DFT results

Compound	Space group	System	Theory	Remark	Result
Hf3TiS2Se6	P3m1	neutral S interstitial, 48-atom cell	r2SCAN+D3(BJ)	-	calculated HOMO-LUMO gap 0.000 eV
trigonal TiPtS₄	P3̄m1	Ga at the Pt position, 1 in 6	GFN1-xTB (tight binding)	doubtful: it relaxed to a cell whose proportions differ from the given one's by over 8%	calculated HOMO-LUMO gap 0.000 eV
Rb2NaScBr6	I4/m	Te substituting for Br (2-fold site), 1 in 30	revM06	-	calculated HOMO-LUMO gap 2.920 eV; total spin moment per cell 1 Bohr magnetons; largest local spin magnetic moment μ_spin 0.599 Bohr magnetons
monoclinic In₂Ga₂P₃As	Pm	Ge at the In position (site 1 of 4), 1 in 8	r2SCAN	-	calculated HOMO-LUMO gap 0.000 eV; calculated largest eigenvalue gap in the neighborhood of the Fermi level 0.218 eV
In8As3Sb5	R3m	neutral In vacancy (site 2 of 8), 48-atom cell	B3LYP	doubtful	calculated HOMO-LUMO gap 0.000 eV; total spin moment per cell 1 Bohr magnetons
triclinic AuGaTe₂	P1	neutral Au antisite on the Ga site (next to 1 Au and 4 Te), 32-atom cell	BLYP	-	calculated HOMO-LUMO gap 0.051 eV
triclinic CaGe₂O₅	P1̄	Cu at the Ge position (site 3 of 3), 1 in 8	DD-RSH-CAM	-	calculated HOMO-LUMO gap 3.284 eV; total spin moment per cell 3 Bohr magnetons; largest local spin magnetic moment μ_spin 1.050 Bohr magnetons
tetradymite-type Sb₂SeTe₂	R3̄m	W at the Sb position, 1 in 14	SOGGA	doubtful: the moment doesn't fit the electron count, so bands are partly filled on this k-mesh	calculated HOMO-LUMO gap 0.000 eV
orthorhombic Ga₂Al₂P₃Sb	Amm2	neutral Ga-site vacancy (next to 2 P and 2 Sb), 32-atom cell	BLYP+D3(BJ)	-	calculated HOMO-LUMO gap 0.000 eV
orthorhombic CaPtAs	Pmc2₁	Hf at the Ca position (next to 4 As and 6 Pt), 1 in 8	HSE06	-	calculated HOMO-LUMO gap 0.000 eV
wurtzite InP	P6₃mc	Sb at the P position, 25% Sb	HSE06	doubtful: the k-mesh, or the interpolation on it, may be too coarse	calculated HOMO-LUMO gap 0.196 eV
orthorhombic In₂Al₂NP₃	Pmm2	-	AM05	-	calculated HOMO-LUMO gap 0.187 eV
monoclinic WSSe	Pm	neutral W-site vacancy (next to 2 S and 4 Se), 24-atom cell	GFN1-xTB (tight binding)	doubtful: it relaxed to a cell whose proportions differ from the given one's by over 8%	calculated HOMO-LUMO gap 0.046 eV
monoclinic In₆GaAs₂Sb₅	Cm	neutral Sb antisite on the As site (next to 1 Ga and 3 In), 42-atom cell	SOGGA	-	calculated HOMO-LUMO gap 0.000 eV
orthorhombic Ga₃NAs₂	Pmm2	neutral As-site vacancy (site 1 of 3), 24-atom cell	HSE06	-	calculated HOMO-LUMO gap 0.000 eV
hexagonal Ti₄AlN₃	P6₃/mmc	Fe at the Ti position (6-fold site), 4.17% Fe	HSE06	-	calculated HOMO-LUMO gap 0.000 eV; total spin moment per cell 4 Bohr magnetons; largest local spin magnetic moment μ_spin 3.559 Bohr magnetons
trigonal In₆TeS₃Se₂	P3m1	As at the S position (site 2 of 3), 1 in 9	PBEsol	-	calculated HOMO-LUMO gap 0.000 eV
trigonal Cd₄Zn₂S₅Se	P3m1	Au at the Cd position (site 1 of 4), 1 in 12	MN12-SX	-	calculated HOMO-LUMO gap 0.000 eV
CuAu-ordered CuInS2	P-4m2	-	SOGGA	-	calculated HOMO-LUMO gap 0.000 eV
trigonal ordered In₀.₇₅Al₀.₂₅As	P3m1	neutral In antisite on the Al site, 32-atom cell	PBEsol	-	calculated HOMO-LUMO gap 0.035 eV
orthorhombic SnTe	Pnma	Al at the Sn position, 1 in 16	HSE06	-	calculated HOMO-LUMO gap 0.000 eV
monoclinic WGeAs	C2/m	neutral Ge-site vacancy, 36-atom cell	r2SCAN	doubtful: the moment doesn't fit the electron count, so bands are partly filled on this k-mesh	calculated HOMO-LUMO gap 0.000 eV
triclinic As₅Te₇I	P1	Se at the As position (site 1 of 5), 1 in 10	HSE06+D3(BJ)	-	calculated HOMO-LUMO gap 0.000 eV
brownmillerite-type Ca₂Al₂O₅	-	P at the O position (site 3 of 3), 1 in 20	evGW0@r2SCAN	-	calculated HOMO-LUMO gap 2.760 eV
Ag4Hg3Sn2Se9	P1	Au substituting for Hg (site 1 of 3), 1 in 6	HSE06	-	calculated HOMO-LUMO gap 0.000 eV
LaGe2NbO8	I-4	neutral Ge vacancy (site 2 of 2), 60-atom cell	HSE06	-	calculated HOMO-LUMO gap 2.231 eV; total spin moment per cell 4 Bohr magnetons; largest local spin magnetic moment μ_spin 0.541 Bohr magnetons
orthorhombic BaAg₂GeS₄	I222	neutral Ge-site vacancy, 32-atom cell	r2SCANh	-	calculated HOMO-LUMO gap 0.000 eV
monoclinic MgCdHg₃Te₅	Cm	-	optB88-vdW	-	calculated HOMO-LUMO gap 0.000 eV
orthorhombic Ti₃Pt₃GeSi₂	Imm2	vanadium at the Ti position (site 1 of 2), 1 in 12	HSE06	-	calculated HOMO-LUMO gap 0.962 eV; total spin moment per cell 1 Bohr magnetons; largest local spin magnetic moment μ_spin 1.403 Bohr magnetons
trigonal Ga₂Al₄AsSb₅	P3m1	Si at the Al position (site 2 of 4), 1 in 16	HSE06	-	calculated HOMO-LUMO gap 0.000 eV
monoclinic PbCdSn₂Se₄	P2/m	neutral Sn-site vacancy (site 2 of 2), 32-atom cell	WC	-	calculated HOMO-LUMO gap 0.000 eV
C40 CrSi2	P6222	Fe substituting for Si, 1 in 18	r2SCAN	-	calculated HOMO-LUMO gap 0.000 eV